Computed values

fluorine substituting for oxygen in amorphous InGaZnO<sub>4</sub>, at an O site originally bonded to Ga at 1.89 Å, Zn at 1.95 Å, In at 2.12 Å; HSE06 (remark: a learned potential made the glass; not checked against measurements; one site in one model); energy of reaction of ½F<sub>2</sub> with the oxygen vacancy of charge 0 to give a filled site of charge +1 (Fermi level at the bottom of the conduction band, negative if energetically favourable) -4.87 eV; energy of reaction of ½F<sub>2</sub> with the oxygen vacancy of charge +2 to give a filled site of charge +1 (Fermi level at the bottom of the conduction band, negative if energetically favourable) -4.93 eV
substitutional Cl at the O site in a-InGaZnO with In:Ga:Zn = 1:3:6, at an O site originally bonded to Ga at 1.85 Å, Zn at 1.96 Å, Zn at 2.05 Å, In at 2.63 Å; r2SCAN (remark: a learned potential made the glass; not checked against measurements; one site in one model); energy of reaction of ½Cl<sub>2</sub> with the oxygen vacancy of charge 0 to give a filled site of charge +1 (Fermi level at the bottom of the conduction band, negative if energetically favourable) -2.28 eV; energy of reaction of ½Cl<sub>2</sub> with the oxygen vacancy of charge +2 to give a filled site of charge +1 (Fermi level at the bottom of the conduction band, negative if energetically favourable) -1.87 eV
substitutional Cl at the O site in a-InGaZnO with In:Ga:Zn = 3:1:1, at an O site originally bonded to Zn at 2.07 Å, In at 2.12 Å, In at 2.16 Å, In at 2.22 Å; HSE06 (relaxed in HSE06) (remark: a learned potential made the glass; not checked against measurements; one site in one model); energy of reaction of ½Cl<sub>2</sub> with the oxygen vacancy of charge 0 to give a filled site of charge +1 (Fermi level at the bottom of the conduction band, negative if energetically favourable) -1.67 eV; energy of reaction of ½Cl<sub>2</sub> with the oxygen vacancy of charge +2 to give a filled site of charge +1 (Fermi level at the bottom of the conduction band, negative if energetically favourable) -1.79 eV
F on O's site in amorphous In-Ga-Zn oxide (In:Ga:Zn = 2:1:1), at an O site originally bonded to In at 2.10 Å, In at 2.17 Å, In at 2.19 Å, In at 2.38 Å; r2SCAN (remark: a learned potential made the glass; not checked against measurements; one site in one model); energy of reaction of ½F<sub>2</sub> with the oxygen vacancy of charge 0 to give a filled site of charge +1 (Fermi level at the bottom of the conduction band, negative if energetically favourable) -4.73 eV; energy of reaction of ½F<sub>2</sub> with the oxygen vacancy of charge +2 to give a filled site of charge +1 (Fermi level at the bottom of the conduction band, negative if energetically favourable) -4.80 eV
substitutional F at the O site in a-InGaZnO with In:Ga:Zn = 1:2:1, at an O site originally bonded to Zn at 1.99 Å, In at 2.16 Å, Ga at 2.18 Å, In at 2.23 Å; HSE06 (relaxed in HSE06) (remark: a learned potential made the glass; not checked against measurements; one site in one model); energy of reaction of ½F<sub>2</sub> with the oxygen vacancy of charge 0 to give a filled site of charge +1 (Fermi level at the bottom of the conduction band, negative if energetically favourable) -4.55 eV; energy of reaction of ½F<sub>2</sub> with the oxygen vacancy of charge +2 to give a filled site of charge +1 (Fermi level at the bottom of the conduction band, negative if energetically favourable) -5.40 eV
substitutional F on the O site in amorphous In-Ga-O (In:Ga = 1:2), at an O site originally bonded to Ga at 1.84 Å, In at 2.11 Å, In at 2.19 Å; DD-PBE0 (remark: a learned potential made the glass; not checked against measurements; one site in one model); energy of reaction of ½F<sub>2</sub> with the oxygen vacancy of charge 0 to give a filled site of charge +1 (Fermi level at the bottom of the conduction band, negative if energetically favourable) -3.52 eV; energy of reaction of ½F<sub>2</sub> with the oxygen vacancy of charge +2 to give a filled site of charge +1 (Fermi level at the bottom of the conduction band, negative if energetically favourable) -5.81 eV
substitutional F at the O site in a-InGaZnO with In:Ga:Zn = 3:2:1, at an O site originally bonded to Ga at 2.00 Å, In at 2.15 Å, In at 2.17 Å, In at 2.23 Å; HSE06 (relaxed in HSE06) (remark: a learned potential made the glass; not checked against measurements; one site in one model); energy of reaction of ½F<sub>2</sub> with the oxygen vacancy of charge 0 to give a filled site of charge +1 (Fermi level at the bottom of the conduction band, negative if energetically favourable) -4.77 eV; energy of reaction of ½F<sub>2</sub> with the oxygen vacancy of charge +2 to give a filled site of charge +1 (Fermi level at the bottom of the conduction band, negative if energetically favourable) -4.20 eV
substitutional N on the O site in amorphous Ga-Zn-O (Ga:Zn = 1:5), at an O site originally bonded to Ga at 1.80 Å, Zn at 1.89 Å, Zn at 1.98 Å; DD-PBE0 (remark: a learned potential made the glass; not checked against measurements, and a related check on crystals missed; one site in one model); energy of reaction of ½N<sub>2</sub> with the oxygen vacancy of charge 0 to give a filled site of charge -1 (Fermi level at the bottom of the conduction band, negative if energetically favourable) 0.22 eV; energy of reaction of ½N<sub>2</sub> with the oxygen vacancy of charge +2 to give a filled site of charge -1 (Fermi level at the bottom of the conduction band, negative if energetically favourable) -1.60 eV
F on O's site in amorphous In-Zn oxide (In:Zn = 2:1), at an O site originally bonded to Zn at 1.90 Å, In at 2.05 Å, In at 2.08 Å; HSE06 (relaxed in HSE06) (remark: a learned potential made the glass; not checked against measurements; one site in one model); energy of reaction of ½F<sub>2</sub> with the oxygen vacancy of charge 0 to give a filled site of charge +1 (Fermi level at the bottom of the conduction band, negative if energetically favourable) -4.07 eV; energy of reaction of ½F<sub>2</sub> with the oxygen vacancy of charge +2 to give a filled site of charge +1 (Fermi level at the bottom of the conduction band, negative if energetically favourable) -3.59 eV
F on O's site in amorphous In-Ga-Zn oxide (In:Ga:Zn = 1:3:2), at an O site originally bonded to Ga at 1.86 Å, Ga at 1.87 Å, Ga at 2.19 Å, In at 2.30 Å; HSE06 (remark: a learned potential made the glass; not checked against measurements; one site in one model); energy of reaction of ½F<sub>2</sub> with the oxygen vacancy of charge 0 to give a filled site of charge +1 (Fermi level at the bottom of the conduction band, negative if energetically favourable) -3.79 eV; energy of reaction of ½F<sub>2</sub> with the oxygen vacancy of charge +2 to give a filled site of charge +1 (Fermi level at the bottom of the conduction band, negative if energetically favourable) -4.38 eV
N on O's site in amorphous In-Ga-Zn oxide (In:Ga:Zn = 2:1:3), at an O site originally bonded to Zn at 1.94 Å, Zn at 1.97 Å, In at 2.12 Å, In at 2.27 Å; HSE06 (relaxed in HSE06) (remark: a learned potential made the glass; not checked against measurements, and a related check on crystals missed; one site in one model); energy of reaction of ½N<sub>2</sub> with the oxygen vacancy of charge 0 to give a filled site of charge -1 (Fermi level at the bottom of the conduction band, negative if energetically favourable) 0.76 eV; energy of reaction of ½N<sub>2</sub> with the oxygen vacancy of charge +2 to give a filled site of charge -1 (Fermi level at the bottom of the conduction band, negative if energetically favourable) 0.95 eV
substitutional F at the O site in a-InGaZnO with In:Ga:Zn = 4:1:1, at an O site originally bonded to Zn at 2.02 Å, In at 2.16 Å, In at 2.16 Å, In at 2.39 Å; r2SCAN (remark: a learned potential made the glass; not checked against measurements; one site in one model); energy of reaction of ½F<sub>2</sub> with the oxygen vacancy of charge 0 to give a filled site of charge +1 (Fermi level at the bottom of the conduction band, negative if energetically favourable) -5.19 eV; energy of reaction of ½F<sub>2</sub> with the oxygen vacancy of charge +2 to give a filled site of charge +1 (Fermi level at the bottom of the conduction band, negative if energetically favourable) -4.50 eV